r²SCAN gives trigonal AlInPSb (P3m1) a D_calc of 4.448 g/cc, an avg. NN distance rNN of 2.497 angstrom, an a-axis lattice constant of 4.261 angstrom, a unit cell dimension c of 6.993 angstrom and a ⟨d⟩ from the P site to its 4 NNs of 2.542 angstrom.
GGA-PBEsol predicts that monoclinic Zn₂MgPbSe₂Te₂ (Cm) has a mh* (harmonic average over directions) of 0.643 m_0, a modulus of rigidity (Hill average) of 17.21 GPa, an isotropic Young's modulus in the Voigt–Reuss–Hill (VRH) scheme of 45.99 GPa, an isotropic Poisson ratio (VRH) of 0.337 and a longitudinal acoustic velocity (polycrystalline average) of 3.389 km/s.
GGA-PBEsol gives BaY4Ca (P4/mmm) (remark: without LO-TO splitting) a top zone-centre optical mode of 166 1/cm.
revPBE0 gives Cs2Ga2BiAsO (Cm) a calculated electronic band gap of 1.58 eV.
PET-OMAD-S (machine-learned potential) predicts that tetragonal Mo₂NbHf (P4/mmm) has an enthalpy of formation of -0.05 eV atom⁻¹.
GGA-PBEsol gives orthorhombic LiKO (Cmce) a volume per atom of 14.5 A^3/atom.
GGA-PBEsol predicts that orthorhombic NiCoSi₂ (Pmn2₁) has an enthalpy of formation of -0.62 eV atom⁻¹.
TPSS gives tetragonal NiZnMg₂ (P4/mmm) an enthalpy of formation of -0.06 eV atom⁻¹.